{"formula": "CdCr2O5", "sg": "P-1", "xc": "GGA-PBE", "ρ [g/cm³]": 5.16, "E_compound − E_competing phases [meV atom⁻¹]": 64, "cohesion energy [eV per atom]": 4.73, "electronic density of states at the Fermi level N(E_F) [per eV per atom]": 0.30}
{"formula": "Li9La2Ge4", "sg": "C2/m", "case": "spin-unpolarized", "xc": "r2SCAN+rVV10", "heat of formation [eV per atom]": -0.41}
{"formula": "FeVO3(OH)", "sg": "Pmn21", "xc": "r2SCAN+U", "heat of formation [eV per atom]": -1.86}
{"formula": "PdICl", "sg": "Pc", "xc": "r2SCAN+rVV10", "ρ [g/cm³]": 5.54}
{"formula": "Li3Ce2Hg9", "sg": "P-4m2", "xc": "GGA-PBE", "ρ [g/cm³]": 10.94, "E_compound − E_competing phases [meV atom⁻¹]": 39, "cohesion energy [eV per atom]": 1.40, "electronic density of states at the Fermi level N(E_F) [per eV per atom]": 1.09}
{"formula": "FeRhO3", "sg": "P63/mmc", "case": "transition: Néel", "xc": "r2SCAN+U fit to orders", "Weiss constant from a fit to ordered spin states [K]": -1499}
{"formula": "Zn(OH)F", "sg": "Pnma", "xc": "r2SCAN+rVV10", "heat of formation [eV per atom]": -1.85}
{"formula": "Cs2CdVF6", "sg": "Fm-3m", "xc": "r2SCAN+U", "shear modulus G [GPa]": 34, "modulus of elasticity [GPa]": 87}
{"formula": "RbTaS3", "sg": "Cmc21", "xc": "HSE", "calculated E_gap [eV]": 1.93}
{"formula": "CaLu2Se4", "sg": "C2/m", "xc": "HSEsol", "calculated E_g (direct) [eV]": 2.59, "ρ [g/cm³]": 6.20, "E_compound − E_competing phases [meV atom⁻¹]": -7, "experiment": "CaLu2Se4 (rhombohedral): density 6.1 g/cm³ (X-ray)"}
{"formula": "LaMnPb", "sg": "P4/nmm", "xc": "r²SCAN", "heat of formation [eV per atom]": -0.46}
{"formula": "Hf2Ru3Si", "sg": "P63/mmc", "xc": "r²SCAN", "heat of formation [eV per atom]": -0.66}
{"formula": "SbNH3Cl7", "sg": "R3", "xc": "r2SCAN+D4", "ρ [g/cm³]": 2.62, "E_compound − E_competing phases [meV atom⁻¹]": 78}
{"formula": "LiCrPb6S2", "sg": "P3m1", "xc": "GGA-PBEsol", "largest site-resolved magnetic moment [μB]": 2.49, "magnetization [T]": 0.00, "magnitude of the spin polarisation P at the Fermi energy [%]": 0.0, "E(lowest non-FM order) − E(FM) [meV per magnetic atom]": -8}
{"formula": "Lu2Be3Si3C6", "sg": "P31m", "xc": "r²SCAN", "ρ [g/cm³]": 5.84, "cohesion energy [eV per atom]": 5.92}
{"formula": "RbCaSb", "sg": "P4/nmm", "xc": "r²SCAN", "heat of formation [eV per atom]": -1.00}
{"formula": "TmCoNi3B4", "sg": "Pmn21", "xc": "GGA-PBE", "bulk elastic modulus [GPa]": 217}
{"formula": "EuMgAsF", "sg": "P4/nmm", "xc": "r²SCAN", "ρ [g/cm³]": 5.55, "E_compound − E_competing phases [meV atom⁻¹]": 22, "cohesion energy [eV per atom]": 4.14, "electronic density of states at the Fermi level N(E_F) [per eV per atom]": 0.05}
{"formula": "Lu2ScBi3", "sg": "P63/mcm", "xc": "r²SCAN", "V/N [Å3/atom]": 29.5}
{"formula": "Ra3In2O5Cl2", "sg": "I4/mmm", "case": "start: r²SCAN", "xc": "G₀W₀@r2SCAN", "lowest direct E_g^QP (G0W0 from r2SCAN) [eV]": 3.59, "difference between the direct and fundamental band gaps (G0W0 from r2SCAN) [eV]": 0.74}
{"formula": "IrTeCl", "sg": "P-3m1", "xc": "r2SCAN+rVV10", "heat of formation [eV per atom]": -0.45}
{"formula": "Li6BeMoO6F2", "sg": "Fm-3m", "xc": "HSE", "calculated E_g (direct) [eV]": 3.75}
{"formula": "YPt2Ga2", "sg": "P4/nmm", "xc": "r²SCAN", "V/N [Å3/atom]": 18.2}
{"formula": "KCa2Cd2P3", "sg": "R-3m", "xc": "r2SCAN+rVV10", "V/N [Å3/atom]": 24.6}
{"formula": "Na2AgAs", "sg": "Cmcm", "xc": "r2SCAN+rVV10", "heat of formation [eV per atom]": -0.45}
{"formula": "CsTl2LaF6", "sg": "P-3m1", "xc": "r²SCAN", "ion-clamped dielectric constant (r²SCAN)": 2.74}
{"formula": "CrVO4-type InPO4", "case": "temperature: 300", "xc": "Boltzmann equation in PET-MAD, on a structure that the potential relaxed and DFT didn't", "mean phonon thermal conductivity κ_ph at 300 K from the Peierls-Boltzmann equation with a learned interatomic potential [W/m-K]": 8.16, "MLIP-BTE lattice thermal conductivity κ_L in the best-conducting direction at 300 K [W/m-K]": 10.74, "lowest principal lattice thermal conductivity (LTC) at 300 K from a phonon BTE calculation with a machine learning potential (MLP) [W/m-K]": 6.39, "κ_ph anisotropy ratio (max/min, 300 K, MLFF + BTE)": 1.68, "κ_L,avg (300 K, isotopically pure, BTE, MLIP) [W/m-K]": 8.17, "average phonon linewidth-to-frequency ratio at 300 K from the Boltzmann transport equation with a machine-learned interatomic potential [%]": 1.9}
{"formula": "Lu3GaO6", "sg": "P21/c", "xc": "GGA-PBE", "net magnetic moment μ [Bohr magnetons per atom]": 0.00}
{"formula": "URe2SiC", "sg": "Cmcm", "xc": "r²SCAN", "largest site-resolved magnetic moment [μB]": 2.06, "magnetization [T]": 0.00, "magnitude of the spin polarisation P at the Fermi energy [%]": 0.0}
{"formula": "CoMnF8", "sg": "P-1", "xc": "r²SCAN", "ρ [g/cm³]": 3.70, "cohesion energy [eV per atom]": 3.67}
{"formula": "ScMg2Ni6B2P", "sg": "R-3m", "xc": "r²SCAN", "bulk elastic modulus [GPa]": 161}
{"formula": "orthorhombic EuFeO3", "xc": "r2SCAN+U", "largest site-resolved magnetic moment [μB]": 5.98, "magnetization [T]": 0.00, "E(lowest non-FM order) − E(FM) [meV per magnetic atom]": -86, "experiment": "saturation magnetisation 0.00829 T (orthoferrite (perovskite), 298 K, weak net moment of canted antiferromagnet)"}